Relaxed structures from a DFT study of Si at the coincidence interface of Ir(111) with N-terminated WC-type TaN(0001)

They can include metastable forms and reference structures, such as a clean host or a free molecule. Learned potentials proposed many of the starting structures, and made any amorphous part.

A periodic cell (Ir92N52SiTa39), relaxed in r2SCAN with the first 42 atoms held:
184
Lattice="10.8748 0 0 -5.4374 9.4178 0 -0.4424 0.3898 22.8331" pbc="T T T"
Ta 2.518 2.429 19.241
Ta 5.437 3.144 19.211
Ta 8.373 3.817 19.227
Ta 0.431 4.548 19.25
Ta 3.359 5.335 19.235
Ta 6.307 6.026 19.199
Ta -1.634 6.714 19.235
Ta -3.7 8.926 19.242
Ta 7.546 0.942 19.285
Ta -0.363 1.655 19.287
Ta 1.271 7.481 19.29
Ta 4.24 8.224 19.278
Ta -0.823 9.672 19.267
N 5.052 4.891 20.339
N -2.933 5.482 20.339
N 4.171 2.059 20.404
N 7.041 2.669 20.366
N -0.926 3.288 20.415
N 2.119 4.188 20.413
N -0.013 6.172 20.416
N 3.01 7.044 20.401
N 6.004 7.678 20.366
N -2.02 8.349 20.378
N 9.274 0.473 20.512
N 1.413 1.151 20.454
N 0.789 9.212 20.477
Ir 5.238 0.463 22.201
Ir -0.283 5.341 22.249
Ir -0.427 0.524 22.306
Ir 2.227 0.54 22.324
Ir 7.886 0.484 22.339
Ir 3.841 2.701 22.312
Ir 6.597 2.845 22.31
Ir -1.568 2.986 22.341
Ir 2.414 5.045 22.276
Ir 5.122 5.132 22.324
Ir -3.023 5.276 22.327
Ir 3.671 7.456 22.255
Ir -4.503 7.576 22.338
Ir -1.763 7.695 22.265
Ir 1.035 7.58 22.386
Ir 1.052 2.857 22.463
Ir -1.248 8.754 1.648
Ir 0.118 1.694 1.72
Ir 2.858 1.661 1.721
Ir 5.595 1.655 1.659
Ir 8.312 1.706 1.681
Ir 1.483 4.047 1.703
Ir 4.218 3.992 1.668
Ir 6.933 4.039 1.654
Ir -1.229 4.089 1.685
Ir 2.835 6.349 1.669
Ir -2.611 6.415 1.665
Ir 0.104 6.414 1.677
Ir 5.535 6.365 1.665
Ir -4.003 8.738 1.696
Ir 1.499 8.748 1.677
Ir 4.199 8.73 1.685
Ir 1.475 0.896 3.933
Ir 4.22 0.881 3.889
Ir 6.927 0.891 3.881
Ir 9.63 0.9 3.908
Ir 2.849 3.233 3.893
Ir 5.567 3.235 3.882
Ir 0.116 3.267 3.909
Ir 8.273 3.256 3.888
Ir -1.246 5.618 3.904
Ir 1.489 5.592 3.907
Ir 4.199 5.583 3.884
Ir 6.911 5.598 3.885
Ir 2.849 7.949 3.882
Ir 5.548 7.943 3.903
Ir -2.589 7.96 3.887
Ir 0.139 7.962 3.908
Ir 0.123 0.105 6.115
Ir 2.853 0.114 6.105
Ir 5.576 0.104 6.12
Ir -1.248 2.47 6.126
Ir 1.467 2.474 6.141
Ir 4.199 2.462 6.122
Ir 6.916 2.464 6.122
Ir -2.604 4.822 6.123
Ir 0.124 4.832 6.127
Ir 2.83 4.812 6.126
Ir 5.553 4.803 6.122
Ir -3.948 7.171 6.103
Ir -1.227 7.181 6.112
Ir 1.502 7.161 6.137
Ir 4.203 7.152 6.109
Ir 2.841 9.504 6.119
Ir 0.056 1.681 8.338
Ir 2.825 1.705 8.337
Ir 4.157 4.005 8.33
Ir 6.898 4.023 8.34
Ir 5.586 6.345 8.325
Ir -2.543 6.447 8.337
Ir 0.149 6.405 8.331
Ir 1.455 8.704 8.341
Ir 4.21 8.7 8.293
Ir -3.935 8.763 8.307
Ir -1.197 8.788 8.328
Ir 8.23 1.643 8.351
Ir 5.568 1.685 8.355
Ir -1.289 4.082 8.367
Ir 1.424 4.056 8.378
Ir 2.815 6.386 8.508
Ir -2.47 8.091 10.444
Ir 6.852 0.63 10.533
Ir 9.54 0.741 10.467
Ir 1.412 0.926 10.463
Ir 4.203 1.089 10.509
Ir 7.991 3.084 10.538
Ir -0.123 3.251 10.502
Ir 2.65 3.313 10.527
Ir 4.479 5.339 10.502
Ir 7.154 5.632 10.531
Ir -0.971 5.896 10.525
Si 3.283 7.518 10.541
Ir 5.651 7.906 10.453
N 0.019 6.276 12.229
N 2.918 7.169 12.24
N 4.251 1.927 12.3
N 7.147 2.685 12.295
N 2.151 4.063 12.297
N 5.031 4.798 12.314
N -2.938 5.542 12.349
N 0.911 9.18 12.254
N 9.304 0.466 12.42
N 1.293 1.16 12.424
N -0.719 3.309 12.382
N 5.83 7.791 12.426
N -2.112 8.402 12.367
Ta 0.47 4.608 13.443
Ta 3.36 5.345 13.427
Ta 1.249 7.492 13.434
Ta -0.79 9.64 13.442
Ta 7.554 0.976 13.473
Ta 2.574 2.41 13.478
Ta 5.478 3.133 13.476
Ta 8.415 3.841 13.485
Ta 6.273 6.024 13.477
Ta -1.631 6.717 13.467
Ta -3.718 8.911 13.53
Ta -0.381 1.687 13.55
Ta 4.178 8.205 13.567
N 2.128 4.113 14.941
N 5.043 4.834 14.945
N 0.022 6.258 14.945
N 0.851 9.172 14.948
N 9.218 0.482 15.012
N 1.295 1.202 15.004
N 4.214 1.924 14.954
N 7.141 2.64 14.961
N -0.808 3.363 14.989
N -2.894 5.525 14.959
N 2.934 6.996 14.951
N 5.887 7.714 14.997
N -2.056 8.434 14.974
Ta 5.46 3.13 16.347
Ta 3.364 5.31 16.345
Ta 7.552 0.952 16.383
Ta -0.387 1.68 16.404
Ta 2.54 2.412 16.367
Ta 8.394 3.845 16.363
Ta 0.444 4.578 16.356
Ta 6.3 6.026 16.354
Ta -1.641 6.747 16.356
Ta 1.275 7.477 16.36
Ta 4.204 8.201 16.393
Ta -3.728 8.926 16.382
Ta -0.807 9.65 16.362
N 5.03 4.829 17.731
N -2.896 5.537 17.738
N 9.234 0.467 17.815
N 1.295 1.201 17.78
N 4.205 1.928 17.761
N 7.13 2.625 17.759
N -0.81 3.359 17.772
N 2.105 4.108 17.755
N 0.031 6.266 17.771
N 2.935 7 17.774
N 5.888 7.721 17.763
N -2.045 8.447 17.761
N 0.86 9.165 17.801

A periodic cell (Ir92N52SiTa39), relaxed in r2SCAN with the first 42 atoms held:
184
Lattice="10.8748 0 0 -5.4374 9.4178 0 -0.4424 0.3898 22.8331" pbc="T T T"
Ta 2.518 2.429 19.241
Ta 5.437 3.144 19.211
Ta 8.373 3.817 19.227
Ta 0.431 4.548 19.25
Ta 3.359 5.335 19.235
Ta 6.307 6.026 19.199
Ta -1.634 6.714 19.235
Ta -3.7 8.926 19.242
Ta 7.546 0.942 19.285
Ta -0.363 1.655 19.287
Ta 1.271 7.481 19.29
Ta 4.24 8.224 19.278
Ta -0.823 9.672 19.267
N 5.052 4.891 20.339
N -2.933 5.482 20.339
N 4.171 2.059 20.404
N 7.041 2.669 20.366
N -0.926 3.288 20.415
N 2.119 4.188 20.413
N -0.013 6.172 20.416
N 3.01 7.044 20.401
N 6.004 7.678 20.366
N -2.02 8.349 20.378
N 9.274 0.473 20.512
N 1.413 1.151 20.454
N 0.789 9.212 20.477
Ir 5.238 0.463 22.201
Ir -0.283 5.341 22.249
Ir -0.427 0.524 22.306
Ir 2.227 0.54 22.324
Ir 7.886 0.484 22.339
Ir 3.841 2.701 22.312
Ir 6.597 2.845 22.31
Ir -1.568 2.986 22.341
Ir 2.414 5.045 22.276
Ir 5.122 5.132 22.324
Ir -3.023 5.276 22.327
Ir 3.671 7.456 22.255
Ir -4.503 7.576 22.338
Ir -1.763 7.695 22.265
Ir 1.035 7.58 22.386
Ir 1.052 2.857 22.463
Ir -1.247 8.743 1.645
Ir 2.861 1.642 1.711
Ir 5.604 1.647 1.657
Ir 0.118 1.684 1.721
Ir 8.315 1.696 1.679
Ir 1.485 4.041 1.702
Ir 4.219 3.984 1.666
Ir 6.937 4.032 1.653
Ir -1.227 4.08 1.682
Ir 2.839 6.342 1.666
Ir -2.609 6.406 1.664
Ir 0.106 6.405 1.68
Ir 5.535 6.356 1.667
Ir -3.998 8.722 1.695
Ir 1.502 8.738 1.683
Ir 4.198 8.718 1.688
Ir 1.492 0.883 3.92
Ir 4.222 0.873 3.878
Ir 6.93 0.878 3.882
Ir 9.635 0.888 3.917
Ir 0.121 3.246 3.893
Ir 2.854 3.216 3.882
Ir 5.57 3.224 3.884
Ir 8.275 3.241 3.881
Ir -1.244 5.601 3.907
Ir 1.492 5.577 3.908
Ir 4.2 5.566 3.888
Ir 6.915 5.585 3.88
Ir -2.585 7.948 3.888
Ir 0.139 7.949 3.908
Ir 2.849 7.934 3.886
Ir 5.556 7.925 3.912
Ir -1.241 2.442 6.114
Ir 4.209 2.444 6.123
Ir 6.923 2.445 6.123
Ir 1.478 2.45 6.128
Ir -2.594 4.802 6.123
Ir 0.116 4.799 6.117
Ir 2.827 4.795 6.134
Ir 5.561 4.784 6.116
Ir -3.937 7.148 6.115
Ir 1.484 7.143 6.122
Ir 4.203 7.134 6.106
Ir -1.223 7.154 6.115
Ir -5.306 9.501 6.095
Ir -2.578 9.507 6.112
Ir 0.141 9.498 6.123
Ir 2.842 9.486 6.123
Ir 0.077 1.643 8.308
Ir 8.232 1.634 8.338
Ir 2.843 1.677 8.338
Ir -1.281 4.016 8.335
Ir 4.183 3.977 8.346
Ir 6.903 4.012 8.345
Ir 5.589 6.322 8.336
Ir -2.556 6.382 8.339
Ir -3.922 8.734 8.31
Ir -1.185 8.746 8.313
Ir 4.225 8.672 8.301
Ir 5.577 1.652 8.352
Ir 1.413 4.011 8.369
Ir 0.146 6.347 8.424
Ir 2.842 6.305 8.36
Ir 1.514 8.651 8.377
Ir 5.643 7.905 10.45
Ir 9.578 0.782 10.466
Ir 1.429 0.922 10.458
Ir 4.21 1.093 10.513
Ir 8 3.108 10.528
Ir -0.125 3.181 10.472
Ir 2.657 3.318 10.531
Ir 4.392 5.395 10.508
Ir 7.086 5.634 10.528
Ir 2.976 7.768 10.475
Ir -2.453 8.054 10.456
Ir 6.867 0.644 10.559
Si -0.536 6.694 10.566
N -0.038 6.335 12.194
N 4.248 1.945 12.3
N 7.14 2.7 12.285
N -0.727 3.389 12.338
N 2.138 4.097 12.288
N 5.025 4.828 12.296
N -2.922 5.584 12.326
N 2.911 7.099 12.327
N 0.884 9.226 12.293
N 9.295 0.535 12.415
N 1.293 1.176 12.416
N 5.835 7.788 12.418
N -2.112 8.402 12.393
Ta 0.468 4.639 13.443
Ta 3.358 5.352 13.444
Ta 4.625 0.252 13.46
Ta 7.55 0.997 13.482
Ta -0.372 1.737 13.532
Ta 2.561 2.44 13.477
Ta 5.471 3.16 13.47
Ta 8.405 3.873 13.456
Ta 6.281 6.037 13.471
Ta -1.661 6.745 13.524
Ta 1.25 7.522 13.469
Ta 4.175 8.234 13.529
Ta -3.727 8.932 13.53
N 2.12 4.129 14.944
N 5.04 4.845 14.948
N 0.029 6.285 14.938
N 9.219 0.498 15.004
N 1.288 1.224 14.999
N 4.208 1.942 14.956
N 7.137 2.659 14.956
N -0.804 3.388 14.971
N -2.904 5.541 14.959
N 2.942 7.024 14.971
N 5.874 7.733 14.995
N -2.068 8.457 14.989
N 0.851 9.188 14.963
Ta 5.459 3.143 16.346
Ta 7.552 0.967 16.383
Ta -0.39 1.695 16.396
Ta 2.535 2.425 16.367
Ta 8.392 3.858 16.356
Ta 0.444 4.593 16.353
Ta 3.364 5.324 16.351
Ta 6.295 6.038 16.352
Ta -1.644 6.761 16.364
Ta 1.277 7.492 16.37
Ta 4.203 8.216 16.39
Ta -3.735 8.941 16.383
Ta -0.812 9.665 16.369
N 5.03 4.836 17.733
N -2.899 5.542 17.738
N 9.234 0.476 17.812
N 1.291 1.21 17.779
N 4.203 1.937 17.763
N 7.13 2.636 17.756
N -0.813 3.369 17.768
N 2.102 4.116 17.755
N 0.03 6.273 17.774
N 2.937 7.01 17.778
N 5.886 7.729 17.762
N -2.048 8.456 17.764
N 0.859 9.175 17.804

A periodic cell (Ir93N52SiTa39), relaxed in r2SCAN with the first 42 atoms held:
185
Lattice="10.8748 0 0 -5.4374 9.4178 0 -0.4424 0.3898 22.8331" pbc="T T T"
Ta 2.518 2.429 19.241
Ta 5.437 3.144 19.211
Ta 8.373 3.817 19.227
Ta 0.431 4.548 19.25
Ta 3.359 5.335 19.235
Ta 6.307 6.026 19.199
Ta -1.634 6.714 19.235
Ta -3.7 8.926 19.242
Ta 7.546 0.942 19.285
Ta -0.363 1.655 19.287
Ta 1.271 7.481 19.29
Ta 4.24 8.224 19.278
Ta -0.823 9.672 19.267
N 5.052 4.891 20.339
N -2.933 5.482 20.339
N 4.171 2.059 20.404
N 7.041 2.669 20.366
N -0.926 3.288 20.415
N 2.119 4.188 20.413
N -0.013 6.172 20.416
N 3.01 7.044 20.401
N 6.004 7.678 20.366
N -2.02 8.349 20.378
N 9.274 0.473 20.512
N 1.413 1.151 20.454
N 0.789 9.212 20.477
Ir 5.238 0.463 22.201
Ir -0.283 5.341 22.249
Ir -0.427 0.524 22.306
Ir 2.227 0.54 22.324
Ir 7.886 0.484 22.339
Ir 3.841 2.701 22.312
Ir 6.597 2.845 22.31
Ir -1.568 2.986 22.341
Ir 2.414 5.045 22.276
Ir 5.122 5.132 22.324
Ir -3.023 5.276 22.327
Ir 3.671 7.456 22.255
Ir -4.503 7.576 22.338
Ir -1.763 7.695 22.265
Ir 1.035 7.58 22.386
Ir 1.052 2.857 22.463
Ir 6.933 4.038 1.648
Ir -1.252 8.754 1.634
Ir 2.857 1.648 1.701
Ir 0.112 1.689 1.709
Ir 5.599 1.655 1.652
Ir 8.31 1.705 1.674
Ir 1.48 4.048 1.694
Ir 4.218 3.99 1.659
Ir -1.232 4.088 1.677
Ir 2.834 6.347 1.658
Ir -2.615 6.414 1.654
Ir 0.099 6.414 1.671
Ir 5.534 6.362 1.655
Ir -4.003 8.733 1.68
Ir 1.497 8.749 1.674
Ir 4.197 8.728 1.673
Ir 1.478 0.892 3.899
Ir 4.213 0.886 3.868
Ir 6.921 0.892 3.877
Ir 9.624 0.9 3.9
Ir 2.849 3.224 3.866
Ir 5.564 3.236 3.873
Ir 0.109 3.261 3.885
Ir 8.266 3.254 3.876
Ir -1.257 5.617 3.887
Ir 1.485 5.589 3.883
Ir 4.197 5.58 3.871
Ir 6.904 5.6 3.873
Ir 5.55 7.947 3.881
Ir -2.596 7.967 3.872
Ir 0.132 7.968 3.891
Ir 2.846 7.951 3.863
Ir 2.84 0.122 6.107
Ir 5.563 0.105 6.113
Ir 1.463 2.445 6.081
Ir -1.26 2.464 6.108
Ir 4.199 2.46 6.115
Ir 6.909 2.462 6.116
Ir -2.616 4.823 6.11
Ir 0.098 4.817 6.078
Ir 2.831 4.797 6.083
Ir 5.556 4.803 6.106
Ir -3.949 7.175 6.097
Ir -1.258 7.193 6.067
Ir 1.481 7.171 6.074
Ir 4.218 7.166 6.058
Ir -5.324 9.518 6.091
Ir 2.833 9.509 6.109
Ir 2.86 6.345 8.227
Ir 0.099 6.414 8.225
Ir 8.223 1.644 8.335
Ir 0.054 1.669 8.302
Ir 2.826 1.718 8.334
Ir 1.407 4.007 8.253
Ir 4.191 4 8.334
Ir 6.886 4.026 8.335
Ir -1.316 4.06 8.335
Ir -2.547 6.435 8.334
Ir 5.587 6.351 8.318
Ir 4.193 8.679 8.308
Ir -3.951 8.77 8.307
Ir -1.212 8.776 8.321
Ir 5.558 1.665 8.354
Ir 1.468 8.68 8.35
Si 1.495 5.65 10.109
Ir -2.519 8.101 10.447
Ir 9.555 0.779 10.464
Ir 1.404 0.977 10.458
Ir 4.184 1.092 10.507
Ir 7.964 3.082 10.527
Ir -0.166 3.235 10.476
Ir 2.562 3.473 10.545
Ir 4.443 5.402 10.515
Ir 7.123 5.634 10.524
Ir 2.884 7.668 10.459
Ir 5.634 7.919 10.461
Ir 6.862 0.608 10.556
Ir -0.851 5.901 10.578
N 4.25 1.924 12.303
N 7.148 2.679 12.296
N 5.017 4.804 12.312
N -2.919 5.528 12.333
N 0.016 6.266 12.35
N 0.901 9.193 12.296
N 9.3 0.513 12.419
N 1.298 1.164 12.429
N -0.683 3.34 12.395
N 2.125 4.068 12.402
N 2.921 7.094 12.383
N 5.862 7.787 12.421
N -2.108 8.409 12.368
Ta 7.555 0.977 13.49
Ta 2.583 2.406 13.494
Ta 5.48 3.136 13.476
Ta 8.419 3.841 13.481
Ta 0.469 4.609 13.543
Ta 3.375 5.337 13.494
Ta 6.284 6.019 13.473
Ta -1.646 6.729 13.486
Ta 1.252 7.494 13.5
Ta 4.19 8.207 13.532
Ta -3.719 8.918 13.543
Ta -0.796 9.644 13.454
Ta -0.375 1.697 13.554
N 9.221 0.478 15.013
N 1.296 1.201 15.01
N 4.215 1.924 14.963
N 7.143 2.644 14.963
N -0.804 3.365 15
N 2.138 4.11 14.991
N 5.053 4.833 14.957
N -2.892 5.529 14.961
N 0.027 6.273 14.992
N 2.954 7.005 14.997
N 5.887 7.714 14.997
N -2.055 8.439 14.983
N 0.855 9.178 14.969
Ta 7.556 0.956 16.389
Ta -0.386 1.679 16.407
Ta 2.542 2.411 16.379
Ta 5.466 3.13 16.351
Ta 8.395 3.846 16.366
Ta 0.447 4.58 16.387
Ta 3.373 5.312 16.37
Ta 6.305 6.027 16.355
Ta -1.64 6.751 16.368
Ta 1.281 7.483 16.387
Ta 4.21 8.204 16.396
Ta -3.728 8.926 16.387
Ta -0.805 9.654 16.37
N 5.038 4.828 17.737
N -2.896 5.536 17.74
N 9.236 0.469 17.816
N 1.294 1.2 17.784
N 4.208 1.929 17.765
N 7.132 2.628 17.76
N -0.812 3.357 17.779
N 2.108 4.106 17.768
N 0.03 6.27 17.784
N 2.941 7.006 17.785
N 5.891 7.721 17.764
N -2.045 8.45 17.765
N 0.861 9.17 17.808

A periodic cell (Ir93N52SiTa39), relaxed in r2SCAN with the first 42 atoms held:
185
Lattice="10.8748 0 0 -5.4374 9.4178 0 -0.4424 0.3898 22.8331" pbc="T T T"
Ta 2.518 2.429 19.241
Ta 5.437 3.144 19.211
Ta 8.373 3.817 19.227
Ta 0.431 4.548 19.25
Ta 3.359 5.335 19.235
Ta 6.307 6.026 19.199
Ta -1.634 6.714 19.235
Ta -3.7 8.926 19.242
Ta 7.546 0.942 19.285
Ta -0.363 1.655 19.287
Ta 1.271 7.481 19.29
Ta 4.24 8.224 19.278
Ta -0.823 9.672 19.267
N 5.052 4.891 20.339
N -2.933 5.482 20.339
N 4.171 2.059 20.404
N 7.041 2.669 20.366
N -0.926 3.288 20.415
N 2.119 4.188 20.413
N -0.013 6.172 20.416
N 3.01 7.044 20.401
N 6.004 7.678 20.366
N -2.02 8.349 20.378
N 9.274 0.473 20.512
N 1.413 1.151 20.454
N 0.789 9.212 20.477
Ir 5.238 0.463 22.201
Ir -0.283 5.341 22.249
Ir -0.427 0.524 22.306
Ir 2.227 0.54 22.324
Ir 7.886 0.484 22.339
Ir 3.841 2.701 22.312
Ir 6.597 2.845 22.31
Ir -1.568 2.986 22.341
Ir 2.414 5.045 22.276
Ir 5.122 5.132 22.324
Ir -3.023 5.276 22.327
Ir 3.671 7.456 22.255
Ir -4.503 7.576 22.338
Ir -1.763 7.695 22.265
Ir 1.035 7.58 22.386
Ir 1.052 2.857 22.463
Ir -1.251 8.758 1.645
Ir 0.12 1.699 1.716
Ir 2.859 1.663 1.716
Ir 5.594 1.659 1.659
Ir 8.31 1.711 1.676
Ir 4.219 3.997 1.665
Ir 6.932 4.043 1.652
Ir -1.23 4.097 1.68
Ir 1.486 4.054 1.692
Ir -2.612 6.419 1.663
Ir 0.103 6.421 1.675
Ir 2.836 6.354 1.665
Ir 5.534 6.368 1.662
Ir -4 8.741 1.691
Ir 4.198 8.734 1.681
Ir 1.498 8.754 1.676
Ir 1.474 0.899 3.929
Ir 4.215 0.887 3.886
Ir 6.926 0.902 3.878
Ir 9.638 0.912 3.887
Ir 2.846 3.243 3.882
Ir 5.565 3.245 3.877
Ir 0.116 3.27 3.885
Ir 8.275 3.264 3.88
Ir -1.248 5.625 3.899
Ir 1.487 5.605 3.899
Ir 4.197 5.594 3.879
Ir 6.909 5.608 3.882
Ir -2.593 7.966 3.891
Ir 0.136 7.972 3.903
Ir 2.848 7.964 3.88
Ir 5.544 7.95 3.898
Ir 0.113 0.115 6.11
Ir 2.85 0.117 6.107
Ir 5.57 0.126 6.112
Ir 8.278 0.117 6.101
Ir -1.252 2.485 6.12
Ir 1.463 2.48 6.123
Ir 4.194 2.47 6.108
Ir 6.912 2.486 6.115
Ir -2.603 4.838 6.117
Ir 0.126 4.835 6.101
Ir 2.828 4.81 6.1
Ir 5.55 4.817 6.115
Ir -3.953 7.18 6.106
Ir -1.229 7.185 6.112
Ir 1.498 7.178 6.127
Ir 4.195 7.166 6.109
Ir 0.064 1.692 8.319
Ir 2.814 1.716 8.326
Ir 5.551 1.728 8.341
Ir 8.242 1.688 8.339
Ir 4.156 4.006 8.313
Ir 6.891 4.054 8.335
Ir 0.161 6.422 8.329
Ir 5.572 6.366 8.324
Ir -2.56 6.465 8.339
Ir 4.188 8.721 8.307
Ir -3.962 8.768 8.31
Ir -1.209 8.811 8.327
Ir 1.477 8.757 8.297
Ir -1.288 4.103 8.354
Ir 1.423 4.06 8.355
Ir 2.847 6.369 8.391
Ir -2.5 8.103 10.447
Ir 6.871 0.838 10.504
Ir 9.567 0.808 10.467
Ir 1.403 0.926 10.462
Ir 4.176 1.11 10.495
Ir -0.09 3.247 10.483
Ir 8.069 3.204 10.537
Ir 2.645 3.316 10.526
Ir 4.45 5.324 10.496
Ir 7.1 5.677 10.54
Ir -1.048 5.804 10.509
Ir 5.559 7.918 10.46
Si 3.117 7.332 10.603
Ir 0.751 7.753 10.552
N 0.004 6.253 12.246
N 0.868 9.157 12.232
N 4.25 1.908 12.306
N 7.144 2.658 12.259
N 2.153 4.054 12.309
N 5.033 4.783 12.311
N -2.938 5.537 12.346
N 9.289 0.451 12.404
N 1.291 1.149 12.423
N -0.696 3.301 12.376
N 3.001 7.08 12.357
N 5.823 7.77 12.424
N -2.112 8.382 12.373
Ta 7.557 0.963 13.475
Ta -0.387 1.675 13.548
Ta 2.574 2.388 13.48
Ta 5.488 3.112 13.469
Ta 8.422 3.824 13.472
Ta 0.476 4.594 13.465
Ta 3.37 5.306 13.457
Ta 6.279 6.008 13.473
Ta -1.635 6.707 13.487
Ta 1.269 7.471 13.469
Ta -3.721 8.9 13.53
Ta -0.795 9.626 13.466
Ta 4.188 8.209 13.581
N 5.048 4.819 14.948
N 0.858 9.158 14.949
N 9.214 0.479 15.015
N 1.296 1.193 15.005
N 4.218 1.912 14.958
N 7.148 2.628 14.951
N -0.804 3.357 14.985
N 2.131 4.101 14.955
N -2.892 5.515 14.958
N 0.032 6.257 14.953
N 2.937 6.992 14.981
N 5.888 7.708 15
N -2.056 8.425 14.979
Ta 5.464 3.121 16.346
Ta 7.554 0.948 16.383
Ta -0.386 1.675 16.403
Ta 2.541 2.404 16.369
Ta 8.396 3.839 16.36
Ta 0.447 4.571 16.362
Ta 3.368 5.302 16.356
Ta 6.303 6.018 16.354
Ta -1.639 6.741 16.361
Ta 1.279 7.472 16.376
Ta 4.206 8.198 16.402
Ta -3.728 8.92 16.384
Ta -0.807 9.644 16.367
N 5.035 4.823 17.733
N -2.896 5.531 17.738
N 9.235 0.466 17.816
N 1.295 1.196 17.781
N 4.207 1.925 17.762
N 7.132 2.623 17.757
N -0.81 3.355 17.773
N 2.106 4.103 17.757
N 0.031 6.261 17.776
N 2.938 6.997 17.781
N 5.891 7.716 17.764
N -2.045 8.443 17.763
N 0.861 9.164 17.805

A periodic cell (Ir93N52SiTa39), relaxed in r2SCAN with the first 42 atoms held:
185
Lattice="10.8748 0 0 -5.4374 9.4178 0 -0.4424 0.3898 22.8331" pbc="T T T"
Ta 2.518 2.429 19.241
Ta 5.437 3.144 19.211
Ta 8.373 3.817 19.227
Ta 0.431 4.548 19.25
Ta 3.359 5.335 19.235
Ta 6.307 6.026 19.199
Ta -1.634 6.714 19.235
Ta -3.7 8.926 19.242
Ta 7.546 0.942 19.285
Ta -0.363 1.655 19.287
Ta 1.271 7.481 19.29
Ta 4.24 8.224 19.278
Ta -0.823 9.672 19.267
N 5.052 4.891 20.339
N -2.933 5.482 20.339
N 4.171 2.059 20.404
N 7.041 2.669 20.366
N -0.926 3.288 20.415
N 2.119 4.188 20.413
N -0.013 6.172 20.416
N 3.01 7.044 20.401
N 6.004 7.678 20.366
N -2.02 8.349 20.378
N 9.274 0.473 20.512
N 1.413 1.151 20.454
N 0.789 9.212 20.477
Ir 5.238 0.463 22.201
Ir -0.283 5.341 22.249
Ir -0.427 0.524 22.306
Ir 2.227 0.54 22.324
Ir 7.886 0.484 22.339
Ir 3.841 2.701 22.312
Ir 6.597 2.845 22.31
Ir -1.568 2.986 22.341
Ir 2.414 5.045 22.276
Ir 5.122 5.132 22.324
Ir -3.023 5.276 22.327
Ir 3.671 7.456 22.255
Ir -4.503 7.576 22.338
Ir -1.763 7.695 22.265
Ir 1.035 7.58 22.386
Ir 1.052 2.857 22.463
Ir 6.934 4.043 1.647
Ir -1.247 8.755 1.637
Ir 0.115 1.698 1.713
Ir 2.859 1.656 1.702
Ir 5.602 1.659 1.65
Ir 8.313 1.711 1.669
Ir 4.219 3.994 1.66
Ir -1.23 4.092 1.674
Ir 1.484 4.053 1.69
Ir -2.612 6.418 1.657
Ir 0.104 6.416 1.673
Ir 2.837 6.351 1.661
Ir 5.534 6.365 1.659
Ir -4.004 8.738 1.679
Ir 4.2 8.731 1.675
Ir 1.501 8.752 1.673
Ir 1.472 0.911 3.888
Ir 4.219 0.892 3.863
Ir 6.927 0.899 3.873
Ir 9.63 0.914 3.892
Ir 2.855 3.235 3.873
Ir 5.569 3.244 3.873
Ir 0.115 3.272 3.886
Ir 8.273 3.264 3.874
Ir -1.249 5.624 3.89
Ir 1.493 5.595 3.895
Ir 4.2 5.587 3.878
Ir 6.91 5.606 3.871
Ir -2.59 7.97 3.872
Ir 0.139 7.969 3.893
Ir 2.851 7.955 3.866
Ir 5.548 7.95 3.89
Ir 2.823 0.139 6.045
Ir 0.129 0.123 6.079
Ir 5.58 0.119 6.096
Ir 8.298 0.11 6.079
Ir -1.25 2.477 6.117
Ir 1.473 2.479 6.111
Ir 4.208 2.468 6.113
Ir 6.919 2.473 6.113
Ir -2.605 4.834 6.112
Ir 0.119 4.819 6.08
Ir 2.835 4.817 6.114
Ir 5.563 4.809 6.107
Ir -3.948 7.182 6.09
Ir -1.238 7.188 6.086
Ir 1.501 7.169 6.09
Ir 4.212 7.163 6.092
Ir -1.234 8.817 8.233
Ir 0.07 1.697 8.317
Ir 2.825 1.721 8.317
Ir 5.573 1.703 8.345
Ir 8.235 1.663 8.326
Ir 4.183 4.001 8.336
Ir 6.909 4.028 8.335
Ir -1.275 4.079 8.328
Ir 1.423 4.056 8.345
Ir 2.868 6.323 8.344
Ir 5.593 6.348 8.317
Ir -2.552 6.425 8.324
Ir 0.155 6.376 8.259
Ir 1.56 8.681 8.291
Ir 4.23 8.713 8.285
Ir -3.937 8.779 8.28
Si 0.026 8.097 10.072
Ir 5.657 7.931 10.443
Ir -2.536 8.126 10.439
Ir 9.56 0.798 10.466
Ir 1.421 0.957 10.456
Ir 4.188 1.111 10.505
Ir 7.994 3.097 10.528
Ir -0.131 3.283 10.489
Ir 2.637 3.351 10.518
Ir 4.425 5.399 10.506
Ir 7.127 5.647 10.528
Ir 3.023 7.749 10.482
Ir 6.84 0.539 10.635
Ir -0.916 6.033 10.614
N 4.255 1.918 12.312
N 7.146 2.671 12.289
N 2.146 4.063 12.311
N 5.023 4.805 12.299
N -2.912 5.54 12.336
N 2.873 7.077 12.338
N 9.291 0.505 12.42
N 1.295 1.152 12.423
N -0.719 3.325 12.377
N 0.04 6.249 12.351
N 5.85 7.779 12.415
N -2.145 8.401 12.402
N 0.899 9.172 12.402
Ta 3.366 5.329 13.448
Ta 7.552 0.976 13.505
Ta 2.573 2.403 13.482
Ta 5.476 3.13 13.476
Ta 8.408 3.841 13.479
Ta 0.472 4.578 13.484
Ta 6.277 6.013 13.466
Ta -1.638 6.721 13.503
Ta 1.245 7.472 13.539
Ta 4.177 8.196 13.524
Ta -0.816 9.638 13.496
Ta -0.377 1.685 13.552
Ta -3.734 8.913 13.553
N 5.046 4.827 14.948
N 9.218 0.47 15.012
N 1.29 1.198 15.01
N 4.209 1.921 14.965
N 7.14 2.638 14.964
N -0.808 3.357 14.992
N 2.128 4.102 14.96
N -2.897 5.52 14.96
N 0.025 6.25 14.992
N 2.947 6.994 14.983
N 5.874 7.707 14.994
N -2.061 8.433 14.998
N 0.844 9.17 15.002
Ta 7.552 0.949 16.397
Ta -0.389 1.675 16.406
Ta 2.537 2.409 16.373
Ta 5.461 3.128 16.35
Ta 8.392 3.841 16.365
Ta 0.443 4.571 16.373
Ta 3.368 5.305 16.356
Ta 6.298 6.022 16.352
Ta -1.644 6.743 16.373
Ta 1.276 7.475 16.395
Ta 4.204 8.197 16.393
Ta -3.734 8.922 16.39
Ta -0.811 9.65 16.383
N 5.033 4.826 17.733
N -2.9 5.532 17.741
N 9.236 0.465 17.816
N 1.292 1.199 17.783
N 4.204 1.929 17.767
N 7.13 2.626 17.761
N -0.813 3.355 17.776
N 2.106 4.104 17.76
N 0.029 6.261 17.784
N 2.941 6.999 17.783
N 5.886 7.717 17.763
N -2.05 8.444 17.77
N 0.86 9.167 17.814
